DFT results

When In7N3As3Sb (Imm2) (uniaxial strain ∥ [001]: -2.4%) is calculated with PET-OMAD-S (machine-learned potential), the lowest optical phonon at the zone centre (negative if imaginary) is 29.60 cm⁻¹.

We ran PBEsol on Zn2SnGeN4 (I-4) (+0.5% uniaxial strain along [001]) and found that its lowest optical phonon at the zone centre (negative if imaginary) is 149.7 cm⁻¹, its mean lattice thermal conductivity at 300 K is 44.10 W/(m K), its lattice thermal conductivity across the c axis at 300 K is 42.97 W/(m K), its lattice thermal conductivity along the c axis at 300 K is 46.35 W/(m K) and its mean lattice thermal conductivity at 300 K with a single isotope of each element is 48.01 W/(m K).